Calculations on MoO6W (space group Pma2) with DFT (LDA) (remark: doubtful: it includes the strain energy of another functional's geometry) yield a formation energy of -2.41 eV per atom.
Calculations on Mg5Se2Te3 (space group I-4m2) with DFT-HSE06 (remark: without LO-TO splitting) yield a highest zone-center phonon of 303 cm⁻¹.
With MACE-MPA-0 (machine-learned potential), we obtain for Cd2CuTi2Zr (space group I4/mmm) (remark: without LO-TO splitting) a highest zone-center phonon of 199 cm⁻¹.
With r2SCAN+D4, we obtain for TeSe3O8 (space group Ama2) a formation energy of -0.82 eV per atom.
With DFT-r2SCAN, we obtain for AgC2N3 (space group Pnma) (+2% biaxial strain in the (001) plane, other dimensions held) (remark: without LO-TO splitting) a highest zone-center phonon of 2352 cm⁻¹.
Calculations on BLi2N2Na (space group I4/mmm) with DFT-PBEsol (remark: doubtful: the cell is unstable against strain in DFT) yield an elastic constant C11 of 118.1 GPa, an elastic constant C12 of 27.41 GPa, an elastic constant C13 of 40.35 GPa, an elastic constant C33 of 146.6 GPa and an elastic constant C44 of -27.55 GPa.
With DFT (LDA), we obtain for PdPt2Rh (space group P4/mmm) a volume of 14.3 Å³ per atom.
Calculations on CInOY (space group P63mc) with DFT (LDA) yield a calculated smallest direct gap of 1.255 eV.